First-principles data

2H-NiBaO3 (space group P63/mmc), Au-for-Ni substitution (Au_Ni), 1-in-6 replacement; DFT (PBEsol); substitutional energy: 3.87 eV
Cr3Si-type SnMo3, Zr-for-Mo substitution (Zr_Mo), 1-in-24 replacement; DFT (r2SCAN); substitutional energy: -0.77 eV
Cd3PbSe2Te2 (space group Cm), Bi-for-Te substitution (Bi_Te) (next to 4 Cd), 1-in-8 replacement; rev-vdW-DF2 (remark: doubtful: it includes the strain energy of another functional's geometry); substitutional energy: 1.49 eV
RuPt2Al4 (space group R-3m), Ag substituting for Pt, 1 in 8; r2SCAN+rVV10; substitutional energy: 2.35 eV
hexagonal-diamond Ge, Au on a lattice site (Au_Ge), 1-in-48 replacement; PET-OMat-S (machine-learned potential); substitutional energy: 0.96 eV
La4GeAs2 (space group I-42d), Sb-for-As substitution (Sb_As), 1-in-8 replacement; SevenNet-l3i5 (machine-learned potential); substitutional energy: 0.59 eV
Zn3RuCa2 (space group R-3m), Sr-for-Ca substitution (Sr_Ca), 1-in-8 replacement; BEEF-vdW; substitutional energy: 0.42 eV
PdTiTe4 (space group P-3m1), Zr-for-Ti substitution (Zr_Ti), 1-in-4 replacement; r2SCAN+rVV10; substitutional energy: -0.66 eV
Mo2Nb2S3Se5 (space group Cm), P-for-Se substitution (P_Se) (site 1 of 5), 1-in-15 replacement; r2SCAN+rVV10; substitutional energy: 1.45 eV
Sn5Ag (space group Fmmm), Cd-for-Ag substitution (Cd_Ag), 1-in-4 replacement; rev-vdW-DF2 (remark: doubtful: it includes the strain energy of another functional's geometry); substitutional energy: 0.08 eV
Nb4BSi (space group P4/mcc), W-for-Nb substitution (W_Nb), 1-in-16 replacement; optB88-vdW (remark: doubtful: it includes the strain energy of another functional's geometry); substitutional energy: 0.40 eV
PdCs2Sb2 (space group C2/c), Pt-for-Pd substitution (Pt_Pd), 1-in-6 replacement; DFT (r2SCAN); substitutional energy: 0.01 eV